Calculated properties

rev-vdW-DF2 run on clean RuO2(110) surface, ordered monolayer of the alcohol C4H10O (R-OH → RO* + H*, R = butyl, H* on a surface anion), 2.55 molecules per nm², 1 per cell (remark: this kind of calculation missed its lab check; r2SCAN+rVV10's magnetism here may be an artefact; without spin, though the layer may be magnetic) finished: monolayer thickness (top atom of the uncoated surface to top atom of the molecules, excluding H) = 2.9 Å
harmonic transition-state theory on rev-vdW-DF2 run on reaction Mo(CH2CHCH2)Cp(CO)2* → Mo(CH2CCH2)Cp(CO)2* + H* on Mo(321) (remark: this method missed its lab check on barriers; an adsorbate's ring lies on the surface, and has nearly left its metal; the barrier may be too low, as DFT didn't follow the whole path; the barrier may be far too high, as the path may not begin at the reactant's lowest pose) finished: base-10 logarithm of the forward reaction rate constant in s⁻¹ at 200 °C = 4.5, base-10 logarithm of the forward reaction rate constant in s⁻¹ at 300 °C = 6.1, base-10 logarithm of the forward reaction rate constant in s⁻¹ at 400 °C = 7.1
r²SCAN run on amorphous ternary oxide containing gallium and zinc in a mole ratio of 1 to 1, O atom (neighbours Ga at 1.83 Å (which has 4 O), Ga at 1.90 Å (4 O), Zn at 1.98 Å (4 O); 3.75 Å from the defect) at an O vacancy (charge 0; the missing O was bonded to 2 Ga and 2 Zn; nearest metals Ga at 1.2 Å, Ga at 1.6 Å, Zn at 2.4 Å, Zn at 2.4 Å and Zn at 3.4 Å) (remark: not checked against measurements; a learned potential made the glass; with the core hole its sign may differ) finished: O 1s binding energy shift without final-state effects, relative to the O average in the defect-free film = -0.31 eV, O 1s binding energy shift in the initial-state approximation, relative to the same atom without the defect = -0.46 eV
optB88-vdW//rev-vdW-DF2 run on SiH3Cl* dissociation to SiH3* + Cl* on the (10-12) face of Si-terminated NbSi2 carrying 7.8 CH3O per nm², 1.53 nm² cell (remark: the same calculation in rev-vdW-DF2 missed its lab check on clean surfaces' barriers; the surface itself rearranges; the layer rearranges into a higher form than its reference, and a lower one may exist; the saddle has no imaginary mode on a rigid slab; the barrier may be too low, as DFT didn't follow the whole path) finished: E_TS − E(separately adsorbed products) = 1.45 eV
DFT-LDA run on a bilayer of α-In2Se3-type Al2Te3 (fourfold side up) on α-In2Se3-type Al2Te3 (fourfold side down) in AbBcA BaCcB stacking, sites lettered from the bottom, anions in capitals (remark: not checked against measurements) finished: van der Waals gap (distance between facing atomic planes) = 3.239 Å, out-of-plane potential difference (top minus bottom, in vacuum) = 64.8 mV, interlayer shear mode frequency in the rigid-layer approximation = 13.2 1/cm, rigid-layer breathing mode frequency = 22.0 1/cm, interlayer electrostatic potential difference (top minus bottom, averaged over each layer's atoms) = 59.4 mV
r2SCAN+rVV10 on rescaled PBEsol geometries run on Pt [Fm-3m], A step (close-packed, with a square microfacet) on the (111) surface, unreconstructed, one layer high (remark: this method missed its lab check; run without spin, though a magnetic state lies lower) finished: E_step/E_step(B) (energies per length, close-packed B step with a triangular microfacet) = 1.41, line energy of an isolated step (extrapolated from terraces 6.4 to 13.6 Å wide) = 123.5 meV/Å
DD-PBE0 on HSE06 geometries run on zincblende gallium monoarsenide, Sn_Ga-Va_Ga pair, charge 0, spin 1, about Cs symmetry, nucleus: As with 4 Ga at 2.45 to 2.48 Å, 6.84 Å from the atom with the most spin, mean of 2 alike (remark: probably depends on the cell's size; the isotropic part lacks core polarization) finished: isotropic part of the ⁷⁵As hyperfine interaction = 4.50 MHz, axial component T of the As-75 hyperfine tensor (A∥ = a_iso + 2T) = 8.35 MHz
r2SCAN+rVV10 run on single Fe adatom at a close-packed step of fcc Co(100) (remark: this method missed its lab check on metal adatoms) finished: adatom adsorption energy at the lower step edge, referenced to the isolated atom (negative if bound) = -4.764 eV
r2SCAN+rVV10 run on Ce-doped antipolar orthorhombic Pbca ZrO2 with 12.5% of the cation sites occupied by Ce, clamped to the polar phase's (111) plane at -2% biaxial strain, in its own lowest orientation, one quasi-random Zr28Ce4O64 cell finished: mean net Bader charge of Ce = 2.41 e, mean net Bader charge of Zr = 2.69 e, mean net Bader charge of O = -1.33 e
rev-vdW-DF2 on r2SCAN+rVV10 geometries run on single Pb atom adsorbed on a free-standing 1H-MoS2 monolayer containing one substitutional Re at one Mo site (remark: the same calculation in r2SCAN+rVV10 missed its lab check) finished: E_b at the lowest-energy site, relative to the free atom (positive = bound) = 1.20 eV, transition-state energy for penetration relative to the free atom = 5.06 eV, energy relative to an adatom on the pristine sheet at its deepest site = -0.04 eV, transition-state energy for passing through the sheet, relative to an adatom on the pristine sheet = 6.23 eV
HSE run on substitutional Zn on an Al site near the amorphous Al2O3/amorphous In3GaZn2O8 interface, 1.3 Å into the amorphous Al2O3 from interface 1, at a site bonded to 4 O (remark: one site in one model; this method missed its lab check) finished: isotropic part of the 17O hyperfine tensor at the atom with the largest spin, charge state 0 = -38.5 MHz
PBE0-D3(BJ)//ωB97X-D3(BJ) run on gas-phase abstraction Ru(cod)(CO)3 + H → Ru(cyclo[CH2CH2CHCHCH2CHCHCH])(CO)3 + H2, cod: 1,5-cyclooctadiene (remark: the same calculation in ωB97M-V missed its lab check on activation energies) finished: activation enthalpy at 298 K relative to the separated reactants on the doublet surface = -1.8 kJ mol⁻¹
r²SCAN run on In2O3 in the amorphous phase, O atom (bonded to 4 In; 2.71 Å from the defect) at an O vacancy (charge +2; the missing O was bonded to 4 In; nearest metals In at 2.2 Å, In at 2.6 Å, In at 2.7 Å, In at 2.8 Å and In at 3.6 Å) (remark: such values missed their lab check; a learned potential made the glass; includes a lasting rearrangement of the glass) finished: ¹⁷O QCC (C_Q) = 2.79 MHz, quadrupolar asymmetry parameter η_Q = 0.58
GGA-PBEsol run on Ru(0001) with a (2×2) O adlayer at quarter-monolayer coverage in hcp hollows, band of the symmetric Ru-O stretch of O bonded to three Ru (4 modes per cell), 1.0 nm² cell (remark: such values missed their lab check in r2SCAN+rVV10) finished: intensity-weighted mean harmonic frequency = 529 1/cm
dielectric-dependent r2SCAN hybrid on r2SCAN geometries run on InP (indium monophosphide) [F-43m, No. 216], V_In at the In core of the 30° Shockley partial dislocation, Burgers vector 1/6⟨112⟩, line along ⟨110⟩, glide plane (111), core structure: glide set, with its core atoms paired along the line, one defect per 16.7 Å of line (remark: the same calculation in r2SCAN missed its lab check in Si; the core shifts or is rebuilt, so it depends on the defects' spacing; includes the potential of a charged line, which depends on the cell; a neighbour fills the vacancy at the core or in the bulk) finished: segregation energy to the dislocation for charge state +1, sign chosen so that positive means attraction = 2.03 eV
RPBE on r2SCAN geometries run on MoSi2 (moly disilicide) [I4/mmm, No. 139], K diffusion by exchange with a vacancy, on Si's site, paired with a vacancy of Si (remark: not checked against measurements; activation energies built on it missed their lab check) finished: E_m in the (001) plane = 1.39 eV, upper-bound activation energy for migration in three dimensions = 2.20 eV, highest transition-state energy among the impurity hops, referenced to the ground-state impurity–vacancy complex = 0.24 eV
HSE06 ΔSCF on r2SCAN+rVV10 geometries run on clean AlN(10-10), surface N atom (bonded to 3 Al, and to Ga of the adsorbate; level with the adsorbate-free surface's top heavy atom) beside intact adsorbed GaEt3, coverage 1.08 per nm² (remark: its lab check passed, but had no case like this; at best metastable, as a reacted form is lower) finished: binding energy E_b of the nitrogen 1s level with respect to the vacuum level of the surface without adsorbates (calibrated to one measured line) = 401.06 eV, XPS chemical shift of N 1s from the substrate component = -0.06 eV
r2SCAN with half a core hole run on Ga2O3 in the amorphous phase, O atom (neighbours Ga at 1.86 Å (which has 5 O), Ga at 1.86 Å (4 O), Ga at 1.89 Å (5 O)), defect-free, quenched sample 8, 1 eV broadening, energy scale calibrated to ZnO's measured peak (remark: not checked against measurements; a learned potential made the glass) finished: O K-edge σ_abs at peak 1 of 3 = 1.04 Mb, cross section at the 2nd of 3 maxima in the O K-edge NEXAFS = 1.06 Mb, O K-edge XAS peak height (absolute cross section, 3rd of 3 peaks) = 1.00 Mb
r2SCAN+rVV10 run on FeF3 (bulk) [R-3c], etch reaction FeF3(s) + 2 Hacac(g) → FeF(acac)2(g) + 2 HF(g) finished: overall ΔE per removed atom = 1.74 eV
DD-PBE0 on HSE06 geometries run on tetragonal rutile tin(IV) oxide, In_Sn, charge 0, spin 1/2, about Cs symmetry, nucleus: Sn with 6 O at 1.99 to 2.15 Å, 2.15 Å from the atom with the most spin finished: site spin magnetisation (Voronoi-cell integration) = -0.006 electrons
HSE06 on r2SCAN geometries run on amorphous 3:2:1 indium-gallium-zinc oxide, In atom (bonded to 5 O; to 6 O without the defect; 2.30 Å from the defect) at an O vacancy holding one H (charge -1; as H on metal; the missing O was bonded to 2 In and 1 Ga; nearest metals Ga at 1.9 Å, In at 2.3 Å, In at 2.3 Å, In at 3.3 Å and In at 3.5 Å) (remark: such values missed their lab check, which had only other elements; a learned potential made the glass; it may ionize in a larger cell; metals trap two of the electrons, and in HSE06 such forms are almost never as stable as charge +1) finished: nuclear quadrupole interaction constant C_Q(¹¹⁵In) = 304 MHz
rev-vdW-DF2 run on adsorbed RhF6 on RhAl(110) (mixed Al/Rh termination, C2H5 precoverage 4.0 nm⁻²), 1.01 nm² cell (remark: the layer rearranges into a higher form than its reference, and a lower one may exist; an adsorbed state may be short-lived; it may split as it lands) finished: shortest Rh(adsorbate)–Rh(surface) bond length = 2.95 Å, shortest F–Al bond length between adsorbate and surface = 1.77 Å, longest rhodium-fluorine bond length in the adsorbate = 2.23 Å
DD-PBE0 on HSE06 geometries run on 4H-carborundum [P6_3mc, No. 186], Cl_C-F_i pair, 4H polytype, charge +1, spin 1/2, on the hexagonal site of C, about C1 symmetry, nucleus: C with 4 Si at 1.84 to 1.91 Å, 1.84 Å from the atom with the most spin finished: carbon-13 contact hyperfine coupling = 24.6 MHz, b(¹³C) (where A∥ = a + 2b) = 1.16 MHz, site spin magnetisation (Voronoi-cell integration) = 0.025 electrons
ωB97X-D3(BJ) run on gas-phase protolysis Pt(CH3)(cod)Cl + HCl → Pt(cod)Cl2 + CH4, cod: 1,5-cyclooctadiene finished: Pt-Cl distance (new bond, first product) = 2.29 Å, Mayer bond order between the newly bonded Pt and Cl atoms in the first product = 0.81, net atomic charge of Pt in the first product by Hirshfeld partitioning = 0.42 e, H–C internuclear separation for the new bond in the second-listed product = 1.10 Å, Mayer bond order of the new H-C bond in the second product = 1.00
ωB97M-V/SMD//B3LYP-D4 run on the aqueous oxidation of the Si-Ge bond of Si(GeH3)(OH)F-GeH3 (a cluster model of SiGe) by H2O2, 3 further explicit waters, etchant at 1 mol/L, multistep oxidation (remark: this method missed its lab check) finished: G_rel of the reactant complex (RC) at 25 °C, with the infinitely separated reactants set to zero = 23.0 kJ mol⁻¹, relative Gibbs energy of the intermediate adduct (25 °C, separated reactants taken as zero) = 53.9 kJ mol⁻¹, Gibbs free energy change from the free reactants to the second transition state (Ge–O bond forms as the Si–Ge and O–O bonds break and hydrogen is transferred) at 25 °C = 83.9 kJ mol⁻¹, ΔG_PC relative to isolated reactants (T = 25 °C) = -455.6 kJ mol⁻¹
r2SCAN-D4//ωB97X-D3(BJ) run on dissociation of gaseous Cr(C6H6)(CO)2 into Cr(C6H6)(CO) and CO (remark: not checked against measurements; a ground state's spin is unsure) finished: BDE at 0 K = 1.88 eV
HSE run on GaAl3P4 [P-43m, No. 215], Co_i, an ordered alloy (remark: a lower state may be missing; this method missed its lab check) finished: upper limit of the stable charge-state range = 1 e, q_min (lowest stable charge state) = 0.00 e
RPBE//rev-vdW-DF2 run on the reaction Rh(EtCp)(CO)2* → Rh(cyclo[C(CHCH3)CHCHCHCH])(CO)2* + H* on Rh(111) precovered with 7.6 CO per nm², 1.57 nm² cell finished: intrinsic activation energy of the surface step, from the adsorbed reactant = 1.66 eV, difference in gas-referenced transition-state energy between the covered and clean surfaces (covered − clean) = 2.03 eV
r²SCAN run on zincblende zinc monoselenide, Al_Zn, charge +1 finished: average net Bader charge of 4 selenium atoms at a distance of 2.4 Å from the defect centre = -1.06 e, average net Bader charge of 11 zinc atoms at a distance of 4.0 Å from the defect centre = 0.80 e
LAK on r2SCAN geometries run on amorphous 5:1:6 indium-gallium-zinc oxide, O atom (bonded to 3 In and 1 Zn; 2.58 Å from the defect) at an O vacancy holding one H (charge -1; as H on metal; the missing O was bonded to 2 In and 1 Ga; nearest metals Ga at 1.6 Å, In at 1.7 Å, In at 2.4 Å, Zn at 3.3 Å and Zn at 3.7 Å) (remark: such values missed their lab check; a learned potential made the glass; it may ionize in a larger cell; metals trap two of the electrons, and in HSE06 such forms are almost never as stable as charge +1) finished: ¹⁷O QCC (C_Q) = 3.43 MHz
RPBE ΔSCF on r2SCAN+rVV10 geometries run on pristine Ti(0001), C atom (in C5HF4O2; bonded to 2 C and O, and to Ti of the surface) of reacted hexafluoroacetylacetone (enol) (split into C5HF4O2 (on Ti), 2 × F (on Ti) and H (on Ti)), coverage 0.84 per nm² (remark: not checked against measurements; other products may be lower) finished: core-level C 1s binding-energy shift (relative to C bonded to O and 2 C in gaseous Hhfac, 1.23, 1.43 and 1.54 Å from its heavy neighbours, after adding the adsorbate-free surface's work function) = -3.47 eV
DD-PBE0 on HSE06 geometries run on HfSiO4 (hafnium(IV) silicate) [I4_1/amd, No. 141], La_Hf, charge 0, spin 1/2, about C1 symmetry, nucleus: Si with 4 O at 1.61 to 1.66 Å, 2.85 Å from the atom with the most spin (remark: the defect's images may have set the spin's place; the isotropic part lacks core polarization) finished: ²⁹Si Fermi contact term = 12.6 MHz, axial component b of the ²⁹Si hyperfine tensor (A∥ = a + 2b) = -0.54 MHz